First-principles data

The reaction La-O + NH3 → La-NH2 + H-O of one molecule with one La-O bond in amorphous phase of La₂Si₂O₇ (at one 2.43 Å bond picked as typical, with the attacked La bonded to 8 O, and the leaving O to 1 Si and 2 La at angles of 108° and 157° to the bond) was studied in transition-state theory on r2SCAN+rVV10 (remark: not checked against measurements; a learned potential made the glass; other bonds change too; may be several orders of magnitude too high; the search is unsure in glasses with a metal; a higher saddle may lie on the way; no tunnelling or back reaction), where its lg k at 25 °C (rate constant k in s⁻¹, reactant molecule already beside the bond) equals 7.8. A Ga atom (neighbours O at 1.84, 1.90 and 1.91 Å; nearest metal In at 3.06 Å; 2.83 Å from the defect) with the most spin in its sphere at an O vacancy holding one H (charge 0; as H on metal; the missing O was bonded to 1 In and 2 Ga; nearest metals Ga at 1.8 Å, In at 2.1 Å, Ga at 2.8 Å, In at 3.5 Å and Ga at 3.7 Å) in amorphous In-Ga mixed oxide with a molar In-to-Ga ratio of 1:1 was studied in HSE06 on r2SCAN geometries (remark: not checked against measurements; a learned potential made the glass; it may ionize in a larger cell; this method's Ga and In couplings were 30 to 70% too small in two measured radicals; the isotropic part lacks core polarization; this form is never the stable one in HSE06), where its isotropic component of the ⁶⁹Ga hyperfine coupling tensor equals 3627 MHz, its ⁶⁹Ga principal HFCC (smallest in magnitude) equals 3545 MHz, its principal value of A(⁶⁹Ga) with the second-largest magnitude equals 3548 MHz and its ⁶⁹Ga hyperfine principal value (largest in magnitude) equals 3789 MHz. The H-vacancy pair (Hᵢ–V(P)) in InP (charge 0, C2v symmetry, local vibrational mode: the 2nd highest of 3, a bend or wag of H across its bonds to In and In) was studied in r2SCAN (remark: the cell may be too small; may depend on the cell's size and k-points), where its harmonic wavenumber equals 668 cm^-1 and its harmonic frequency with the defect's H replaced by D equals 475 cm^-1. Within a collision-limit estimate on ωB97M(2)//PBE0-D3(BJ), the gas-phase reaction [GaCl2(OAc)]2 → 2 GaCl2(OAc) (remark: not checked against measurements) is found to have a maximum possible log10 k∞ at 200 °C, k∞ in s⁻¹ of 8.3, a maximum possible log10 k∞ at 300 °C, k∞ in s⁻¹ of 10.3 and a maximum possible log10 k∞ at 400 °C, k∞ in s⁻¹ of 11.7. An O atom (in C5H7O2; bonded to C, and to 3 W of the surface) of the adsorbed product of the step Cu(acac)2 → Cu(acac)* + acac* on W(110) (clean surface) (coverage 0.88 per nm²) was studied in r2SCAN on r2SCAN+rVV10 geometries (remark: the product may have lower forms), where its Bader charge on O in the ground state equals -1.17 e, its Bader charge of O with the core hole (hole charge included) equals -0.77 e and its ΔN_Bader of the adsorbate (core-hole state minus ground state, overestimates charge transfer) equals 0.75. Within HSE06 on r2SCAN geometries, a single interstitial Ru atom in a-Sc₂O₃ (charge +4, Fermi level at mid-gap, mean over cells' lowest sites) (remark: not checked against measurements; a learned potential made the glass) is found to have an insertion energy relative to an isolated Ru atom of -2.09 eV. Interstitial Be in Ta2C (P-3m1) was studied in r2SCAN, where its Bader charge on Be equals -0.20 e, its Be magnetic moment equals 0 μB, its defect relaxation volume equals 8.4 Å^3, its shortest beryllium-tantalum distance equals 2.26 Å and its shortest beryllium-carbon distance equals 2.50 Å. Within transition-state theory with Eckart tunneling on PW6B95-D3(BJ)//ωB97X-D3(BJ), the gas-phase conversion of SiCl₂I₂ to SiClI₃ via protonolysis by HI with release of HCl (remark: the same calculation in ωB97M-V missed its lab check on rates) is found to have a base-10 logarithm of the limiting high-pressure rate constant k∞ in cm³ molecule⁻¹ s⁻¹ at 100 °C of -36.6, a base-10 logarithm of the limiting high-pressure rate constant k∞ in cm³ molecule⁻¹ s⁻¹ at 200 °C of -31.8, a base-10 logarithm of the limiting high-pressure rate constant k∞ in cm³ molecule⁻¹ s⁻¹ at 300 °C of -28.6 and a base-10 logarithm of the limiting high-pressure rate constant k∞ in cm³ molecule⁻¹ s⁻¹ at 400 °C of -26.3.